First-principles data

Formula & Space group & Case & Method & Remark & Result & measured \\
\hline
dinickel germanide & P6$_3$/mmc & +2% uniaxial strain along [0001] & PET-OMAD-S (machine-learned potential) & - & volume 11.5 Å³ per atom & - \\
In2GaSb3 & Imm2 & - & DFT (LDA) & - & volume 31.6 Å³ per atom & - \\
CrSn$_2$ & P6$_4$22 & - & DFT-r2SCAN & not the ground state; doubtful: it includes the strain energy of another functional's geometry & enthalpy of formation 0.31 eV per atom & - \\
HfSn3O8 & C2/m & +2.4% biaxial strain in the (001) plane, other dimensions held & SevenNet-l3i5 (machine-learned potential) & - & energy difference ΔE with respect to the unstrained lattice 18.67 meV atom⁻¹; average of the two in-plane principal stresses (tension taken as positive) 9.392 GPa & - \\
silver carbonate & P-1 & on the lattice of Na2CO3 & revPBE+D3 & - & m$_h$* (harmonic average over directions) 1.386 m_0 & - \\
AlInSb$_2$ & P-4m2 & - & PET-MAD-S 1.6 (machine-learned potential) & - & wavenumber of the lowest-lying optical phonon at the Brillouin zone centre (negative if imaginary) 48.63 cm^-1 & - \\
CoNiSi$_4$ & Fd-3m & - & GFN1-xTB (tight binding) & - & volume 14.2 Å³ per atom & - \\
CaO$_6$SrZr$_2$ & I-42m & -1% uniaxial strain along [001] & HSE06@PBE & - & calculated min. direct gap 5.764 eV & - \\
AuIn$_2$Ni$_3$ & P-3m1 & - & DFT-r2SCAN & - & electronic density of states near the Fermi level (within about 0.2 eV) 0.531 states/eV per atom & - \\
MoO$_9$W$_2$ & P-3m1 & -0.8% uniaxial strain along [0001] & DFT-PBEsol & - & energy difference ΔE with respect to the unstrained lattice 0.518 meV atom⁻¹; longitudinal stress in uniaxial tension (+) or compression (−) -1.464 GPa & - \\
Au$_2$CuIn & P4/mmm & +3% biaxial strain in the (001) plane & DFT-PBE & - & lattice constant a 4.346 Å; unit-cell parameter c 3.753 Å; density 13.40 g/cm^3; mean NN distance 2.871 Å; minimum distance from Cu to its nearest neighbors 2.871 Å; first-shell Cu bond distance (max.) 3.073 Å & - \\
TiBiFe2O6 & R3 & +1% biaxial strain in the (0001) plane & CHGNet 0.3.0 (machine-learned potential) & - & volume 12.2 Å³ per atom & - \\
RbKH4N2 & Pm & +0.75% uniaxial strain along [100] & DFT-HSE06 & - & calculated VBM–CBM gap 3.68 eV & - \\
GeMgO$_6$Sc$_2$ & P4/mmm & - & DFT-PBEsol & - & electron effective mass 0.82 m_0 & - \\
AsGaInP & P3m1 & +2.4% biaxial strain in the (0001) plane & DFT (LDA) & without LO-TO splitting & highest Γ-point phonon frequency 320 cm^-1 & - \\
Ga$_2$In$_3$N$_6$Sc & P3m1 & - & DFT-PBE & - & m$_h$* (harmonic average over directions) 0.283 m_0 & - \\
CoFe3 & P4/mmm & - & DFT-PBEsol & - & lattice constant a 2.796 Å; unit-cell parameter c 5.624 Å; density 8.551 g/cm^3; mean NN distance 2.424 Å; minimum distance from Co to its nearest neighbors 2.422 Å; first-shell Co bond distance (max.) 2.422 Å & - \\
AlB5N6 & Cm & at 4 GPa & DFT (LDA) & - & calculated min. direct gap 5.479 eV & - \\
diniobium carbide & P-3m1 & +0.8% biaxial strain in the (0001) plane & DFT-PBEsol & - & out-of-plane strain normal to (0001) -0.505 % & - \\
Ba$_2$NbO$_6$Ti & P4/mmm & - & DFT-PBEsol & - & wavenumber of the lowest-lying optical phonon at the Brillouin zone centre (negative if imaginary) 97.99 cm^-1 & - \\
anatase hafnium oxide & - & - & DFT-PBE & - & bulk modulus B 185 GPa & HfO2 (PbCl2 type, Pnma): bulk modulus = 340 GPa \\
C$_2$SbV & - & atomically thin sheet & rev-vdW-DF2 & - & calculated VBM–CBM gap 0.59 eV & - \\
N$_5$Ta$_4$V & P-6m2 & +1.6% biaxial strain in the (0001) plane, other dimensions held & SCAN & - & calculated VBM–CBM gap 0.00 eV & - \\
Pb$_2$Pd & I4/mcm & -3% uniaxial strain along [001] & DFT-r2SCAN & - & electronic density of states near the Fermi level (within about 0.2 eV) 0.487 states/eV per atom & - \\
Au$_2$CuMn$_3$Sn$_2$ & Amm2 & -1% uniaxial strain along [100] & PET-OMat-S (machine-learned potential) & - & volume 17.0 Å³ per atom & - \\
InO$_6$Ti$_3$ & R3 & - & DFT-PBE & - & electronic density of states near the Fermi level (within about 0.2 eV) 0.510 states/eV per atom; spin polarization near E$_F$ 56.19 %; max. atomic spin moment m$_s$ 0.733 μ_B & - \\
BNi$_6$Si$_2$ & P-62m & - & DFT-PBEsol & - & lattice constant a 6.078 Å; unit-cell parameter c 2.805 Å; density 7.758 g/cm^3; mean NN distance 2.212 Å; minimum distance from Ni to its nearest neighbors 2.048 Å; first-shell Ni bond distance (max.) 2.805 Å & a = 6.105, c = 2.895 Å (Fe2P type) \\
Au$_2$CuInSn & P3m1 & - & DFT-r2SCAN & - & lattice constant a 4.538 Å; unit-cell parameter c 5.586 Å; density 11.52 g/cm^3; mean NN distance 2.724 Å; minimum distance from In to its nearest neighbors 2.756 Å; first-shell In bond distance (max.) 3.227 Å & - \\
Ag2MnNiF7 & Imma & - & PBE+U & - & enthalpy of formation -2.10 eV per atom & - \\
Cs2S & Fm-3m & - & DFT (LDA) & - & isotropic shear modulus μ (Hill approximation) 5.47 GPa; modulus of elasticity (Hill average) 15.11 GPa; elastic stiffness constant C$_{11}$ 34.45 GPa; elastic stiffness constant C$_{12}$ 14.85 GPa; elastic stiffness constant C$_{44}$ 3.62 GPa & - \\
Al$_2$GaN$_4$Sc & Cm & - & PET-OMat-S (machine-learned potential) & - & volume 11.9 Å³ per atom & - \\
Na2CrO4 & Cmcm & - & DFT-r2SCAN & - & enthalpy of formation -2.02 eV per atom & formation enthalpy = -1342 kJ/mol (orthorhombic, 298 K) \\